Simulation summary

compound; symmetry; method; result
Rb3PbNi2F9; P-3m1; r²SCAN+U; "n-type DOS effective mass 5.6 m0; conduction-band effective DOS at room temperature 3.4e+20 cm^-3; energy offset of the next same-spin conduction band 0.07 eV; effective hole mass 2.3 m0; hole DOS effective mass 3.3 m0; NV (300 K) 1.5e+20 cm^-3"
WSI; F-43m; r2SCAN meta-GGA; "ΔE_hull 76 meV/atom; cohesive energy Ec 4.57 eV atom⁻¹; ρ_calc 8.00 g cm⁻³; formation energy with SOC -0.477 eV atom⁻¹"
K2Fe2O(AsO4)2; Pnma; HSE06 hybrid DFT; theoretical energy gap 2.93 eV
BiCu2Te2; P6_3/mmc; r²SCAN+rVV10; "zz component of the Bi electric-field-gradient tensor in its principal axis system 43.0 ×10²¹ V/m²; bismuth electric field gradient (EFG) asymmetry parameter 0.00; size of the Bi NMR quadrupolar coupling CQ 438 MHz; highest Bi NQR frequency 73.1 MHz; zz component of the Cu electric-field-gradient tensor in its principal axis system 1.89 ×10²¹ V/m²; copper electric field gradient (EFG) asymmetry parameter 0.00"
CrV(PO4)2F2; P-1; r²SCAN+U shifted to the HSE06 gap; "refractive index in the long-wavelength limit 2.16; high-frequency dielectric constant ε∞ 4.68; optical constant n at 589 nm 2.30; long-wavelength refractive-index anisotropy 0.506; Δn(589 nm) 0.467; threshold energy for direct absorption of 1 per micrometer 1.77 eV"
YZnSi; P-6m2; r2SCAN meta-GGA; "plasma energy ħω_p 4.48 eV; Fermi-surface rms average of vF 6.18 ×10⁵ m/s; resistivity–mean free path product (ρλ) 15.6 ×10⁻¹⁶ Ω m²; minimum plasma frequency 4.03 eV; Drude plasma energy (maximum over directions) 4.68 eV; resistivity × MFP along the best axis 14.9 ×10⁻¹⁶ Ω m²"
Sr3HfV2O9; C2; r²SCAN+U; splitting between the top valence band and the next same-spin band 0.00 eV
CrRhIr2; Amm2; r2SCAN meta-GGA; site-resolved magnetic moment (Rh) -0.20 Bohr magnetons